DFT results

formula, space group, case, method, remark, result
Cd1 Ge2 O6 Sn1(010), "C2/c, No. 15", film thickness 10.0 Å, DFT (PBEsol), -, ionization potential (IP) 5.4 eV
Ca5 Mn1 P4(010), "Cm, No. 8", film thickness 4.0 Å, DFT (PBEsol), not the ground state, net magnetization 0.5 μB/atom
In2PbCl2Br2, P-1, "Sn substituting for Pb, 1 in 5", HSE06 hybrid DFT, doubtful: it includes the strain energy of another functional's geometry, energy of substitution 0.7 eV
Ag1 Mg4 Sc3, "P4/mmm, No. 123", -, AM05, -, density of states within about 0.4 eV of the Fermi energy 0.871 states/eV per atom
ZrVRh6, P4/mmm, -, HSE06 hybrid DFT, -, density of states within about 0.4 eV of the Fermi energy 0.492 states/eV per atom
Ba3 In7 Mg2, "C2/m, No. 12", -, r2SCAN meta-GGA, -, density of states within about 0.4 eV of the Fermi energy 0.431 states/eV per atom
Co1 Ge1 Zr1, "P4/nmm, No. 129", -, vdW-DF2, -, volume 17 Å³/atom
Cl2 Hf1 S2, "C2/m, No. 12", "2D sheet, 1L", r2SCAN+D3(BJ), -, electron affinity (EA) 4.2 eV
Al5 As3 In1 N3, "Cm, No. 8", "P(As) (site 2 of 3), substituted fraction x = 1/9", PET-OMat-S (machine-learned potential), -, energy of substitution -0.5 eV
Ca6 O8 Ti1, "Fm-3m, No. 225", "N(O) (5-fold site), 12.5% N doping", B3LYP, -, total magnetic moment per cell 1 Bohr magnetons
Ag4 Se8 Sn3, "R-3m, No. 166", "Ag(Sn)^0, 30-atom supercell", OFR2, -, density of states within about 0.4 eV of the Fermi energy 0.341 states/eV per atom
La1 P2 Y1, "P4/mmm, No. 123", "Vac(La)^0, 32-atom supercell", DFT-LDA, -, density of states within about 0.4 eV of the Fermi energy 0.348 states/eV per atom